## Co5Ga6 [Immm], (001) surface
r2SCAN results
specific surface energy: 1.5 J m-2

## NaAu2Sb2 [C2/m], (111) surface
r²SCAN+rVV10 results
remark: perhaps lowered by a distortion
specific surface energy: 0.6 J m-2

## Li2Ni3Zn4 [P-3m1], (11-20) surface, no spin
r2SCAN results
specific surface energy: 1.3 J m-2

## BaV<sub>2</sub>O<sub>6</sub> (barium metavanadate) [C222], (110) face
r²SCAN+rVV10 results
remark: perhaps lowered by a distortion
specific surface energy: 0.7 J m-2

## MoCl3 [P-31c], (0001) surface
r²SCAN+U+rVV10 results
specific surface energy: 0.1 J m-2

## antifluorite dilithium oxide, (111) face
r2SCAN results
specific surface energy: 0.7 J m-2

## BeZnSi<sub>2</sub>As<sub>4</sub> [I-4], (121) face
r2SCAN results
specific surface energy: 1.0 J m-2

## TlInS2-III [P63/mmc], (10-10) surface
r²SCAN+rVV10 results
specific surface energy: 0.5 J m-2